Relaxed structures from a DFT study of Ti(CH3CH(CH3)O)3 adsorbed on Si/Ti-terminated C54-TiSi2(131) (axes a < b < c)

They can include metastable forms and reference structures, such as a clean host or a free molecule. Learned potentials proposed many of the starting structures, and made any amorphous part.

A slab (C9H21O3Si80Ti41), relaxed in rev-vdW-DF2 with the first 60 atoms held:
154
Lattice="15.1954 0 0 -5.8496 12.1247 0 0 0 27.5" pbc="T T F"
Si 11.738 0.119 6.04
Si 14.413 0.924 6
Ti 1.853 1.734 6.02
Si 4.489 2.544 6.04
Si 7.165 3.349 6
Ti 9.801 4.159 6.02
Si 12.437 4.969 6.04
Si -0.084 5.774 6
Ti 2.553 6.584 6.02
Si 5.189 7.394 6.04
Si 7.864 8.199 6
Ti 10.5 9.009 6.02
Si -2.059 9.819 6.04
Si 0.616 10.623 6
Ti 3.252 11.434 6.02
Si 3.791 0.17 6.575
Ti 6.427 0.98 6.595
Si 9.063 1.79 6.615
Si 11.738 2.595 6.575
Ti -0.821 3.405 6.595
Si 1.815 4.215 6.615
Si 4.49 5.019 6.575
Ti 7.126 5.83 6.595
Si 9.763 6.64 6.615
Si -2.758 7.444 6.575
Ti -0.122 8.255 6.595
Si 2.514 9.065 6.615
Si 5.189 9.869 6.575
Ti 7.826 10.679 6.595
Si -4.734 11.49 6.615
Si 10.264 0.332 8.302
Ti 12.9 1.142 8.322
Si 0.341 1.952 8.342
Si 3.016 2.757 8.302
Ti 5.652 3.567 8.322
Si 8.288 4.377 8.342
Si 10.963 5.181 8.302
Ti -1.596 5.992 8.322
Si 1.04 6.802 8.342
Si 3.715 7.606 8.302
Ti 6.351 8.417 8.322
Si 8.988 9.227 8.342
Si -3.533 10.031 8.302
Ti -0.897 10.842 8.322
Si 1.74 11.652 8.342
Ti 2.279 0.388 8.898
Si 4.915 1.198 8.918
Si 7.59 2.002 8.878
Ti 10.226 2.812 8.898
Si 12.862 3.623 8.918
Si 0.342 4.427 8.878
Ti 2.978 5.237 8.898
Si 5.614 6.048 8.918
Si 8.289 6.852 8.878
Ti 10.925 7.662 8.898
Si -1.634 8.473 8.918
Si 1.041 9.277 8.878
Ti 3.677 10.087 8.898
Si 6.313 10.898 8.918
Si 8.988 11.702 8.878
Si 14.045 2.151 10.624
Si 6.794 4.582 10.613
Si 12.089 6.218 10.648
Si -0.432 7.005 10.613
Si 7.504 9.432 10.615
Si 0.245 11.859 10.635
Ti 8.72 0.558 10.691
Si 11.362 1.381 10.699
Ti 1.474 2.969 10.682
Si 4.111 3.8 10.684
Ti 9.422 5.407 10.672
Ti 2.174 7.828 10.679
Si 4.817 8.651 10.679
Ti 10.13 10.255 10.659
Si -2.437 11.072 10.685
Si 3.451 1.439 11.176
Ti 6.071 2.211 11.204
Si 11.394 3.875 11.208
Ti -1.164 4.634 11.196
Si 4.147 6.297 11.167
Ti 6.777 7.058 11.204
Si -3.096 8.712 11.188
Ti -0.471 9.482 11.194
Si 4.843 11.15 11.179
Ti 7.472 11.902 11.237
Si 0.714 0.603 11.283
Si 8.666 3.045 11.281
Si 1.426 5.459 11.269
Si 9.388 7.894 11.285
Si 2.119 10.317 11.268
Si 10.705 6.419 12.833
Si 9.992 1.61 12.92
Ti 12.535 2.381 12.897
Si 2.76 3.985 12.917
Ti 5.27 4.805 12.878
Ti -1.949 7.206 12.857
Si 3.444 8.858 12.918
Ti 5.971 9.67 12.872
Si -3.803 11.233 12.884
Ti -1.293 12.07 12.895
Si 7.16 0.749 12.994
Si -0.084 3.154 12.975
Si 7.857 5.6 12.997
Si 0.614 8.011 12.971
Si 8.597 10.426 13.003
Ti 1.956 1.631 13.437
Ti 2.648 6.498 13.434
Ti 3.345 11.364 13.441
Si 14.494 0.782 13.516
Si 4.628 2.393 13.528
Si 7.188 3.19 13.48
Si 12.654 4.813 13.52
Si 0.008 5.625 13.487
Si 5.278 7.253 13.471
Si 7.87 8.06 13.473
Si -1.874 9.634 13.489
Si 0.686 10.481 13.484
Si 6.008 12.106 13.529
Ti 9.87 4.155 13.602
Ti 10.609 8.848 13.616
Ti 9.238 6.668 15.212
O 9.873 4.799 15.484
O 10.448 8.193 15.515
H 10.977 2.36 16.093
H -4.678 10.848 16.106
H 9.195 2.33 16.245
H 5.673 5.67 16.202
H 5.85 8.249 16.345
H -2.503 9.527 16.397
O 8.098 6.786 16.586
H 8.968 10.117 16.601
C 10.125 2.704 16.701
H 12.249 4.527 16.704
C 10.108 4.22 16.798
C 10.689 8.809 16.818
C 10.039 10.182 16.844
H -2.562 7.85 16.985
C -3.013 8.847 17.095
C 6.099 5.603 17.215
H 6.669 4.665 17.285
H 9.256 4.542 17.423
C 11.403 4.788 17.359
H 11.351 5.884 17.44
C 6.257 8.134 17.361
C 6.995 6.807 17.485
H 10.19 8.155 17.556
H 6.933 8.978 17.56
H 10.22 2.268 17.706
H -5.047 10.636 17.84
H 5.275 5.568 17.943
H 5.425 8.177 18.08
H -2.836 9.203 18.121
H 11.595 4.38 18.363
H 7.424 6.723 18.503

A slab (C9H21O3Si80Ti41), relaxed in rev-vdW-DF2 with the first 60 atoms held:
154
Lattice="15.1954 0 0 -5.8496 12.1247 0 0 0 27.5" pbc="T T F"
Si 11.738 0.119 6.04
Si 14.413 0.924 6
Ti 1.853 1.734 6.02
Si 4.489 2.544 6.04
Si 7.165 3.349 6
Ti 9.801 4.159 6.02
Si 12.437 4.969 6.04
Si -0.084 5.774 6
Ti 2.553 6.584 6.02
Si 5.189 7.394 6.04
Si 7.864 8.199 6
Ti 10.5 9.009 6.02
Si -2.059 9.819 6.04
Si 0.616 10.623 6
Ti 3.252 11.434 6.02
Si 3.791 0.17 6.575
Ti 6.427 0.98 6.595
Si 9.063 1.79 6.615
Si 11.738 2.595 6.575
Ti -0.821 3.405 6.595
Si 1.815 4.215 6.615
Si 4.49 5.019 6.575
Ti 7.126 5.83 6.595
Si 9.763 6.64 6.615
Si -2.758 7.444 6.575
Ti -0.122 8.255 6.595
Si 2.514 9.065 6.615
Si 5.189 9.869 6.575
Ti 7.826 10.679 6.595
Si -4.734 11.49 6.615
Si 10.264 0.332 8.302
Ti 12.9 1.142 8.322
Si 0.341 1.952 8.342
Si 3.016 2.757 8.302
Ti 5.652 3.567 8.322
Si 8.288 4.377 8.342
Si 10.963 5.181 8.302
Ti -1.596 5.992 8.322
Si 1.04 6.802 8.342
Si 3.715 7.606 8.302
Ti 6.351 8.417 8.322
Si 8.988 9.227 8.342
Si -3.533 10.031 8.302
Ti -0.897 10.842 8.322
Si 1.74 11.652 8.342
Ti 2.279 0.388 8.898
Si 4.915 1.198 8.918
Si 7.59 2.002 8.878
Ti 10.226 2.812 8.898
Si 12.862 3.623 8.918
Si 0.342 4.427 8.878
Ti 2.978 5.237 8.898
Si 5.614 6.048 8.918
Si 8.289 6.852 8.878
Ti 10.925 7.662 8.898
Si -1.634 8.473 8.918
Si 1.041 9.277 8.878
Ti 3.677 10.087 8.898
Si 6.313 10.898 8.918
Si 8.988 11.702 8.878
Si 11.393 1.368 10.645
Si 14.065 2.157 10.614
Si 6.802 4.582 10.616
Si -0.455 7.008 10.635
Si 7.496 9.425 10.625
Si 0.248 11.857 10.615
Ti 8.723 0.555 10.67
Ti 1.475 2.978 10.68
Si 4.119 3.803 10.68
Ti 9.431 5.404 10.659
Si 12.059 6.223 10.686
Ti 2.171 7.832 10.694
Si 4.813 8.655 10.701
Ti 10.12 10.245 10.682
Si -2.437 11.075 10.684
Si 3.448 1.447 11.169
Ti 6.077 2.208 11.208
Si 11.403 3.864 11.188
Ti -1.173 4.633 11.199
Si 4.144 6.299 11.181
Ti 6.773 7.052 11.236
Si -3.098 8.714 11.176
Ti -0.478 9.485 11.201
Si 4.847 11.148 11.205
Ti 7.484 11.909 11.193
Si 0.728 0.609 11.269
Si 8.686 3.043 11.276
Si 1.419 5.466 11.269
Si 9.361 7.878 11.284
Si 2.123 10.318 11.28
Si 10.002 1.564 12.817
Ti 12.547 2.36 12.858
Si 2.749 4.005 12.917
Ti 5.274 4.817 12.876
Si 10.697 6.38 12.886
Ti -1.992 7.221 12.896
Si 3.443 8.887 12.943
Ti 5.985 9.657 12.899
Si -3.789 11.259 12.915
Ti -1.279 12.081 12.878
Si 7.162 0.757 13.002
Si -0.083 3.161 12.971
Si 7.897 5.579 13.003
Si 0.609 8.025 12.995
Si 8.563 10.429 12.974
Ti 1.95 1.646 13.436
Ti 2.643 6.513 13.441
Ti 10.603 8.906 13.438
Si 14.503 0.775 13.485
Si 4.584 2.402 13.484
Si 7.188 3.215 13.477
Si 12.628 4.785 13.514
Si -0.011 5.631 13.483
Si 5.305 7.256 13.527
Si 7.944 8.057 13.517
Si -1.918 9.669 13.528
Si 0.642 10.47 13.464
Si 6.104 12.093 13.508
Ti 9.906 3.991 13.594
Ti 3.326 11.429 13.593
Ti 8.563 1.808 15.214
O 9.809 3.328 15.475
O 3.342 12.066 15.487
H 2.701 9.5 16.143
H 5.368 2.618 16.173
H 9.616 5.869 16.242
H 5.155 10.16 16.28
H 5.338 0.146 16.398
H 11.451 4.182 16.353
O 7.274 1.956 16.452
C 10.427 3.901 16.662
H 1.44 10.632 16.701
C 3.464 11.419 16.789
H 5.611 11.783 16.844
C 2.464 10.279 16.886
C 5.965 2.137 16.976
C 4.899 10.958 16.993
C 9.652 5.143 17.069
C 5.356 0.781 17.297
H 8.619 4.878 17.342
H 11.053 1.963 17.403
H 9.06 0.067 17.537
H 4.321 0.901 17.652
C 10.5 2.847 17.754
H 6.455 4.042 17.888
H 10.132 5.625 17.934
H 2.506 9.827 17.889
H 5.021 10.567 18.014
H 5.937 0.271 18.082
H 9.489 2.544 18.07
C 6.029 3.071 18.177
H 5.02 3.243 18.578
H 11.027 3.249 18.631
H 6.65 2.634 18.974

A slab (C9H21O3Si80Ti41), relaxed in rev-vdW-DF2 with the first 60 atoms held:
154
Lattice="15.1954 0 0 -5.8496 12.1247 0 0 0 27.5" pbc="T T F"
Si 11.738 0.119 6.04
Si 14.413 0.924 6
Ti 1.853 1.734 6.02
Si 4.489 2.544 6.04
Si 7.165 3.349 6
Ti 9.801 4.159 6.02
Si 12.437 4.969 6.04
Si -0.084 5.774 6
Ti 2.553 6.584 6.02
Si 5.189 7.394 6.04
Si 7.864 8.199 6
Ti 10.5 9.009 6.02
Si -2.059 9.819 6.04
Si 0.616 10.623 6
Ti 3.252 11.434 6.02
Si 3.791 0.17 6.575
Ti 6.427 0.98 6.595
Si 9.063 1.79 6.615
Si 11.738 2.595 6.575
Ti -0.821 3.405 6.595
Si 1.815 4.215 6.615
Si 4.49 5.019 6.575
Ti 7.126 5.83 6.595
Si 9.763 6.64 6.615
Si -2.758 7.444 6.575
Ti -0.122 8.255 6.595
Si 2.514 9.065 6.615
Si 5.189 9.869 6.575
Ti 7.826 10.679 6.595
Si -4.734 11.49 6.615
Si 10.264 0.332 8.302
Ti 12.9 1.142 8.322
Si 0.341 1.952 8.342
Si 3.016 2.757 8.302
Ti 5.652 3.567 8.322
Si 8.288 4.377 8.342
Si 10.963 5.181 8.302
Ti -1.596 5.992 8.322
Si 1.04 6.802 8.342
Si 3.715 7.606 8.302
Ti 6.351 8.417 8.322
Si 8.988 9.227 8.342
Si -3.533 10.031 8.302
Ti -0.897 10.842 8.322
Si 1.74 11.652 8.342
Ti 2.279 0.388 8.898
Si 4.915 1.198 8.918
Si 7.59 2.002 8.878
Ti 10.226 2.812 8.898
Si 12.862 3.623 8.918
Si 0.342 4.427 8.878
Ti 2.978 5.237 8.898
Si 5.614 6.048 8.918
Si 8.289 6.852 8.878
Ti 10.925 7.662 8.898
Si -1.634 8.473 8.918
Si 1.041 9.277 8.878
Ti 3.677 10.087 8.898
Si 6.313 10.898 8.918
Si 8.988 11.702 8.878
Si 14.045 2.151 10.624
Si 6.794 4.582 10.614
Si 12.088 6.218 10.649
Si -0.432 7.005 10.613
Si 7.504 9.431 10.616
Si 0.245 11.859 10.635
Ti 8.721 0.558 10.691
Si 11.362 1.38 10.698
Ti 1.474 2.969 10.682
Si 4.112 3.8 10.685
Ti 9.422 5.407 10.673
Ti 2.174 7.828 10.679
Si 4.818 8.651 10.679
Ti 10.13 10.255 10.659
Si -2.437 11.072 10.685
Si 3.452 1.439 11.176
Ti 6.071 2.211 11.205
Si 11.394 3.875 11.208
Ti -1.164 4.634 11.196
Si 4.147 6.297 11.168
Ti 6.777 7.057 11.206
Si -3.096 8.712 11.188
Ti -0.471 9.482 11.194
Si 4.844 11.149 11.18
Ti 7.472 11.902 11.236
Si 0.714 0.603 11.283
Si 8.666 3.045 11.281
Si 1.426 5.459 11.269
Si 9.388 7.894 11.286
Si 2.119 10.317 11.268
Si 10.705 6.419 12.833
Si 9.992 1.61 12.919
Ti 12.536 2.381 12.896
Si 2.76 3.985 12.917
Ti 5.27 4.805 12.879
Ti -1.949 7.206 12.858
Si 3.445 8.858 12.918
Ti 5.971 9.669 12.872
Si -3.803 11.232 12.884
Ti -1.293 12.07 12.895
Si 7.161 0.749 12.994
Si -0.084 3.154 12.974
Si 7.859 5.6 12.999
Si 0.614 8.011 12.971
Si 8.597 10.425 13.002
Ti 1.956 1.631 13.437
Ti 2.648 6.498 13.434
Ti 3.345 11.364 13.44
Si 14.494 0.782 13.516
Si 4.628 2.393 13.528
Si 7.189 3.19 13.481
Si 12.657 4.813 13.52
Si 0.008 5.625 13.486
Si 5.279 7.254 13.474
Si 7.871 8.059 13.477
Si -1.874 9.635 13.489
Si 0.685 10.481 13.484
Si 6.009 12.105 13.529
Ti 9.871 4.155 13.603
Ti 10.61 8.848 13.618
Ti 9.243 6.668 15.216
O 9.883 4.798 15.484
O 10.449 8.198 15.518
H 11.092 2.408 16.083
H -4.662 10.858 16.095
H 9.312 2.292 16.214
H 5.658 5.715 16.228
H 5.888 8.291 16.369
H -2.497 9.522 16.4
O 8.107 6.785 16.593
H 8.977 10.141 16.589
C 10.218 2.704 16.684
H 12.252 4.63 16.726
C 10.128 4.217 16.795
C 10.688 8.821 16.819
C 10.048 10.2 16.835
H -2.57 7.85 17.003
C -3.015 8.851 17.102
C 6.091 5.639 17.237
H 6.644 4.69 17.302
H 9.254 4.492 17.412
C 11.389 4.836 17.379
C 6.297 8.167 17.384
H 11.284 5.927 17.483
C 7.011 6.825 17.501
H 10.182 8.175 17.559
H 6.99 8.998 17.581
H 10.323 2.263 17.686
H -5.038 10.657 17.83
H 5.272 5.617 17.972
H 5.47 8.222 18.107
H -2.839 9.215 18.125
H 11.594 4.417 18.376
H 7.446 6.733 18.516

A slab (C9H21O3Si80Ti41), relaxed in rev-vdW-DF2 with the first 60 atoms held:
154
Lattice="15.1954 0 0 -5.8496 12.1247 0 0 0 27.5" pbc="T T F"
Si 11.738 0.119 6.04
Si 14.413 0.924 6
Ti 1.853 1.734 6.02
Si 4.489 2.544 6.04
Si 7.165 3.349 6
Ti 9.801 4.159 6.02
Si 12.437 4.969 6.04
Si -0.084 5.774 6
Ti 2.553 6.584 6.02
Si 5.189 7.394 6.04
Si 7.864 8.199 6
Ti 10.5 9.009 6.02
Si -2.059 9.819 6.04
Si 0.616 10.623 6
Ti 3.252 11.434 6.02
Si 3.791 0.17 6.575
Ti 6.427 0.98 6.595
Si 9.063 1.79 6.615
Si 11.738 2.595 6.575
Ti -0.821 3.405 6.595
Si 1.815 4.215 6.615
Si 4.49 5.019 6.575
Ti 7.126 5.83 6.595
Si 9.763 6.64 6.615
Si -2.758 7.444 6.575
Ti -0.122 8.255 6.595
Si 2.514 9.065 6.615
Si 5.189 9.869 6.575
Ti 7.826 10.679 6.595
Si -4.734 11.49 6.615
Si 10.264 0.332 8.302
Ti 12.9 1.142 8.322
Si 0.341 1.952 8.342
Si 3.016 2.757 8.302
Ti 5.652 3.567 8.322
Si 8.288 4.377 8.342
Si 10.963 5.181 8.302
Ti -1.596 5.992 8.322
Si 1.04 6.802 8.342
Si 3.715 7.606 8.302
Ti 6.351 8.417 8.322
Si 8.988 9.227 8.342
Si -3.533 10.031 8.302
Ti -0.897 10.842 8.322
Si 1.74 11.652 8.342
Ti 2.279 0.388 8.898
Si 4.915 1.198 8.918
Si 7.59 2.002 8.878
Ti 10.226 2.812 8.898
Si 12.862 3.623 8.918
Si 0.342 4.427 8.878
Ti 2.978 5.237 8.898
Si 5.614 6.048 8.918
Si 8.289 6.852 8.878
Ti 10.925 7.662 8.898
Si -1.634 8.473 8.918
Si 1.041 9.277 8.878
Ti 3.677 10.087 8.898
Si 6.313 10.898 8.918
Si 8.988 11.702 8.878
Si 14.042 2.158 10.635
Si 6.796 4.576 10.624
Si -0.453 7.006 10.614
Si 4.843 8.643 10.646
Si 7.516 9.431 10.614
Si 0.254 11.858 10.615
Ti 8.732 0.555 10.66
Si 11.359 1.372 10.685
Ti 1.471 2.983 10.695
Si 4.114 3.806 10.701
Ti 9.421 5.395 10.682
Si 12.06 6.226 10.685
Ti 2.174 7.83 10.669
Ti 10.122 10.253 10.681
Si -2.431 11.078 10.68
Si 3.445 1.451 11.181
Ti 6.075 2.202 11.237
Si 11.398 3.865 11.175
Ti -1.177 4.635 11.201
Si 4.147 6.299 11.207
Ti 6.785 7.059 11.194
Si -3.1 8.721 11.17
Ti -0.472 9.483 11.203
Si 4.851 11.137 11.189
Ti 7.475 11.907 11.197
Si 0.72 0.616 11.269
Si 8.661 3.029 11.284
Si 1.424 5.469 11.282
Si 9.374 7.884 11.27
Si 2.14 10.318 11.277
Si 3.454 8.842 12.822
Si 9.996 1.532 12.878
Ti 12.503 2.37 12.894
Si 2.743 4.038 12.948
Ti 5.286 4.807 12.9
Si 10.708 6.409 12.914
Ti -1.978 7.231 12.881
Ti 5.999 9.633 12.857
Si -3.798 11.279 12.917
Ti -1.276 12.094 12.874
Si 7.201 0.73 13.009
Si -0.091 3.173 12.995
Si 7.864 5.58 12.974
Si 0.609 8.027 12.995
Si 8.562 10.436 12.973
Ti 1.944 1.663 13.441
Ti 9.904 4.056 13.438
Ti 10.597 8.922 13.436
Si 14.483 0.78 13.486
Si 4.607 2.407 13.527
Si 7.246 3.208 13.52
Si 12.578 4.818 13.528
Si -0.058 5.618 13.467
Si 5.403 7.242 13.511
Si 7.955 8.05 13.486
Si -1.96 9.678 13.49
Si 0.633 10.489 13.459
Si 6.079 12.06 13.499
Ti 2.625 6.578 13.594
Ti 3.361 11.266 13.621
Ti 1.987 9.082 15.195
O 2.625 7.23 15.486
O 3.222 10.591 15.501
H 10.329 0.797 16.161
H -1.235 9.79 16.205
H 1.635 4.842 16.319
H 4.187 5.123 16.263
H 5.788 10.702 16.367
O 0.733 9.326 16.455
H 8.599 0.832 16.616
H 0.047 11.881 16.585
H 4.911 6.677 16.743
C 2.736 6.637 16.814
C 3.691 11.012 16.815
C 9.581 0.406 16.869
H 0.614 6.192 16.883
C 1.576 5.68 17.032
C 4.095 5.972 16.96
H 4.965 9.263 17.023
C -0.476 9.823 17.014
C 5.036 10.36 17.095
C -0.275 11.27 17.443
H 2.657 7.476 17.532
H 2.937 10.641 17.534
H -1.062 7.882 17.779
H -1.216 11.689 17.829
H 9.859 0.74 17.88
H 4.216 5.596 17.987
H 1.606 5.275 18.054
C -0.915 8.907 18.148
H 5.38 10.621 18.106
H 0.488 11.337 18.235
H -1.865 9.261 18.576
H -0.158 8.891 18.947
